* a-Al2O3 functionalized with OH at 7.2 groups/nm², surface Al atom (bonded to 5 O; 3.2 Å below the surface's top heavy atom; one of 3 alike): PBEsol ΔSCF on r²SCAN+rVV10 geometries (remark: one small patch, and a learned potential made the glass; the surface is metastable, as it has a lower form) Al 2p3/2 CLS relative to the substrate component 0.64 eV